DFT results

With DFT-HSE06, we obtain for substitutional copper in Ge-I (at the measured lattice, charge -1, spin 1, about C3v symmetry, nucleus: Ge with 4 Ge at 2.45 Å, 6.2 Å from the atom with the most spin, mean of 3 alike) (remark: the ground state is unsure; probably depends on the cell's size; sensitive to the k-mesh; the isotropic part lacks core polarization) an isotropic component of the germanium-73 hyperfine tensor of -1.76 MHz and a ⁷³Ge anisotropic hf coupling A_aniso (A∥ = A_iso + 2A_aniso) of -0.63 MHz.
With DD-r2SCAN, we obtain for selenium replacing oxygen in β-Ga2O3 (at the O site with 3 Ga neighbors (average distance 1.91 Å), spin moment 0 μB in the +2 charge state and 1 μB in the +1 charge state) (remark: a lower electronic state was found; one charge is never the lowest (negative U); one vibration describes it poorly; such barriers missed their lab check, and real ones can be far lower) a Marcus barrier for conduction-band electron capture by the +2 charge state of 0.03 eV.
With DFT-r2SCAN, we obtain for interstitial H near the interface of SiO2 on Ge(001) (1.0 Å into the amorphous SiO2 from interface 2, bonded to 1 O at charge +1, bonded to 1 Ge at charge -1) (remark: one site in one model; shallow levels aren't counted) a most stable charge state over the full Ge bandgap of 1 e.
Calculations on layered hexagonal (held flat) AlN with In on 16.7% of the cation sites and Gd on 16.7% of the cation sites (stress-free, one quasi-random Al32In8Gd8N48 cell) with DFT-PBEsol (remark: the same calculation in HSE06 missed its lab check; 4f levels left out) yield a calculated VBM–CBM gap (counting any defect levels) of 1.49 eV.
With r2SCAN+rVV10, we obtain for Bi single atom on pristine 1T-phase ZrS2 monolayer, free-standing (at the minimum-energy position) an atom–sheet distance, measured from the sheet's mid-plane of 3.96 angstrom, a q_Bader(Bi) of 0.57 e and a shortest Bi-S distance of 2.53 angstrom.
Calculations on H_i in a-InGaZnO4 (quench rate 270 K/ps) (sample mean, E_F at the conduction-band edge, referenced to ½H2) with HSE06 (relaxed in HSE06) (remark: a learned potential made the glass; the activation energy is too high, to judge by measurements) yield a combined formation (lowest) and long-range migration energy, E_f + E_b, in the +1 charge state of 0.25 eV.
With DFT-HSE06, we obtain for a niobium–vacancy defect pair (Nb_{Hf}–V_{O}) in monoclinic HfO2 in P2_1/c (charge +2, spin 1/2, on the O site with 3 Hf at a mean 2.08 Å, about C1 symmetry, nucleus: O with 1 Nb at 2.02 Å and 3 Hf at 2.17 to 2.30 Å, 2.02 Å from the atom with the most spin) a p-orbital spin population in the atom's PAW sphere of 0.008 electrons.
Calculations on the CH2CH(CH)O + O → CHCH(CH)O + OH reaction with all species adsorbed on Rh(100) with harmonic transition-state theory on optB88-vdW//rev-vdW-DF2 (remark: the same calculation in rev-vdW-DF2 missed its lab check on barriers) yield a log₁₀(k_1/s⁻¹), forward step, per site with θ = 1 for each adsorbed reactant, T = 200 °C of 1.4, a log₁₀(k_1/s⁻¹), forward step, per site with θ = 1 for each adsorbed reactant, T = 300 °C of 3.4, a log₁₀(k_1/s⁻¹), forward step, per site with θ = 1 for each adsorbed reactant, T = 400 °C of 4.8 and a base-10 logarithm of the per-site reverse rate constant in s⁻¹ at 300 °C and unit coverages of 4.5.
With DFT-HSE06, we obtain for interstitial Fe in ZnTe in F-43m (remark: a lower state may be missing; the guest may have taken a host atom's site; this method missed its lab check) a lowest stable charge state q of -1 e.
With r2SCAN+rVV10, we obtain for the band of the rock of GeH2 bonded to two Ge (mixed with the motion of the slab's own bonds; rock of GeH3 bonded to Ge; one mode per cell) at the reacting site after the step Ge2H6(g) → Ge2H5* + H* (at the two atoms of one dimer (bare Si and bare Ge)) on (001) face of silicon (2×1 structure, rest of the surface covered with H) (slab model with a cell area of 2.4 nm²) (remark: not checked against measurements; the product may have lower forms; less sure, as it couples to atoms that were held) a per-cell infrared absorption intensity for light polarized normal to the surface of 0.9 km/mol.
With DFT-HSE06, we obtain for Si on Sb's site next to Te on Sb's site in zinc-blende GaSb in F-43m (in its lowest form at each charge) (remark: not checked against measurements) a change in defect formation energy at -1.5% volumetric strain under hydrostatic deformation, charge state 0 of -59 meV, a change in defect formation energy at +1.5% volumetric strain under hydrostatic deformation, charge state 0 of 55 meV, a formation energy shift for q = 0 under -2% in-plane biaxial strain on (001), energetically preferred orientation of -96 meV, a formation energy shift for q = 0 under +2% in-plane biaxial strain on (001), energetically preferred orientation of 81 meV, a change in defect formation energy at -1% strain under uniaxial stress along [110] for charge state 0, most favorable orientation of -24 meV and a change in defect formation energy at +1% strain under uniaxial stress along [110] for charge state 0, most favorable orientation of 19 meV.
Calculations on nitrogen replacing oxygen in HfZrO4 in Pc (O site, 2 Hf + 1 Zr neighbours at a mean 2.11 Å, net moment 1 μB at charge 0 and 0 μB at charge -1, metastable form at charge -1) with DFT-r2SCAN (remark: one charge is never the lowest (negative U); such values missed their lab check) yield an E(q = 0, R_eq of q = -1) − E(q = 0, R_eq of q = 0) of 1.09 eV, a Huang–Rhys factor in charge state 0, starting from the geometry of charge state -1 of 30, an accepting-mode phonon energy ħΩ for charge state 0, along the 0/-1 configuration coordinate of 31 meV, an E(q = -1, R_eq of q = 0) − E(q = -1, R_eq of q = -1) of 1.14 eV, a Huang–Rhys factor in charge state -1, starting from the geometry of charge state 0 of 30 and an accepting-mode phonon energy ħΩ for charge state -1, along the 0/-1 configuration coordinate of 33 meV.
Calculations on the Zn cluster of 4 atoms on β-Si3N4(10-10) carrying 4.5 NH2/nm² and 4.5 NH/nm² (lowest-energy geometry found, no chemical reaction with the support) with r2SCAN+rVV10 (remark: this method missed its lab check; may include a change of the surface itself) yield an island binding energy per atom with respect to well-separated adatoms (> 0 if bound) of 0.45 eV, a dissociation energy for loss of one atom as an isolated adatom of 1.01 eV, an E/atom above the bulk metal of 1.00 eV, a binding energy per atom relative to free atoms (positive = bound) of 0.69 eV and a fragmentation energy into adsorbed clusters of 2 and 2 atoms of 1.50 eV.
Calculations on ruthenium replacing indium in cubic In2O3 (at the In site with 6 O neighbors (average distance 2.18 Å), spin moment 2 μB in the +1 charge state and 1 μB in the 0 charge state) with r2SCAN + one-dimensional multiphonon theory with HSE06 coupling (remark: a real capture probably passes through an excited state; one charge would lose its carrier to a band; the host also self-traps holes; from an extrapolated curve; other routes probably dominate; such values missed their lab check badly, and real capture can be far faster) yield a direct nonradiative multiphonon hole capture cross section at T = 300 K, initial charge state 0 of 4.6e-22 cm².
Calculations on Na on Ru's site in amorphous Ru50Zr50 (mean over sites) with DFT-r2SCAN (remark: a learned potential made the glass) yield a q_Bader(Na) of 0.69 e, an atomic volume of Na from Bader analysis of 7.6 Å³, a magnetic moment per Na atom of 0 Bohr magnetons and a shortest Na–X distance (X = any atom) of 2.78 angstrom.
Calculations on bismuth replacing germanium in cristobalite-like GeSe2 in I-42d with r2SCAN+rVV10 with HSE06 band edges (remark: a charge may not be stable; such peaks were too low in GaN; this method missed its lab check on levels) yield a vertical emission energy for radiative electron capture by the 0 state of 1.09 eV.
Calculations on an O atom (bonded to 2 In and 2 Zn; 4.00 Å from the defect) at interstitial H (charge -1; as a hydroxyl; nearest metals In at 2.6 Å, In at 2.8 Å, In at 2.8 Å, In at 2.8 Å and In at 3.2 Å) in amorphous In-Zn oxide (In:Zn = 2:1) with HSE06 on r2SCAN geometries (remark: such values missed their lab check; a learned potential made the glass; it may ionize in a larger cell; metals trap two of the electrons, and in HSE06 such forms are almost never as stable as charge +1; includes a lasting rearrangement of the glass) yield a ¹⁷O NMR quadrupolar coupling parameter C_Q of 5.11 MHz.
Calculations on a shorted capacitor of polar (Pca21) Hf0.5Zr0.5O2 (001) on Ti-ended TiN(111) and under Au(111) (8 cation planes thick, ordered alloy, rock-salt TiN and fcc Au strained to fit the film, abrupt single-domain model, polarization counted from cubic fluorite, at the bottom electrode) with LDA on r2SCAN+rVV10 geometries (remark: the same calculation in r2SCAN+rVV10 missed its lab check; an electrode reconstructed; includes any change in the interface's bonding) yield a change in electron Schottky barrier height on polarization reversal (P away from minus toward the electrode) of 0.78 eV.
Calculations on a Ga dangling bond (backed by three N) with the Ga replaced by Mg, near the interface of Si3N4 on the polar faces of GaN (0.6 Å deep in GaN, interface 1, Ga-face (0001) GaN/Si3N4) with DFT-r2SCAN (remark: one site in one model; not checked against measurements) yield a passivation reaction energy (negative if exothermic) exchanging atoms with hcp Mg and α-Ga (Fermi level at mid-gap of GaN) of -0.93 eV.
With PW6B95-D3(BJ)//ωB97X-D3(BJ), we obtain for the encounter complex for gas-phase conversion of NbH2Cl3 and SiH4 into NbH3Cl2 and SiH3Cl by ligand exchange (2S+1 = 1) (remark: not checked against measurements) a H_rel (298 K, separated reactants as zero) of -13.8 kJ mol⁻¹.
With r2SCAN+rVV10//rev-vdW-DF2, we obtain for the reaction Al(EtCp)I2* → AlI2* + (EtCp)* on Al-terminated Ni2Al3(10-11) (remark: the same calculation in rev-vdW-DF2 missed its lab check; an adsorbate's ring lies on the surface, and has nearly left its metal) an energy barrier for the surface reaction from the adsorbed initial state of 0.39 eV.
With LDA on r2SCAN+rVV10 geometries, we obtain for a free-standing (101) film of 4 cation layers cut from anatase (I41/amd) TiO2 (2×1 cell, with 1 × (O replaced by 2 Cl) on each face per 39 Å² cell) (remark: not checked against measurements) a surface formation energy (mean of both faces, relative to the crystal and free HCl and H2O at 0 K) of 0.37 J/m^2, a formation energy of the Cl-substituted slab from the clean slab and HCl with loss of H2O, per O replaced by 2 Cl (negative if favourable) of -1.002 eV and an absolute electrostatic potential energy difference between the vacuum regions on either side of the slab of 0.00 eV.
Calculations on gaseous SnC2H6S, the monomer of Sn3(Me)6S3 (from the crystal with space group P43212, Z = 4 per primitive cell) with rev-vdW-DF2 yield a harmonic wavenumber of the lowest-frequency vibrational mode of 41 1/cm.
With PBEsol ΔSCF on r2SCAN geometries, we obtain for a hafnium–vacancy defect pair (Hf_{Y}–V_{O}) in cubic Y2O3 (charge +1, on the Y site with 6 O at 2.25 to 2.33 Å, atom: O with 1 Hf at 2.09 Å and 3 Y at 2.30 to 2.37 Å, 2.1 Å from the defect) (remark: such values missed their lab check) an O 1s BE shift vs. pristine crystal of 0.53 eV.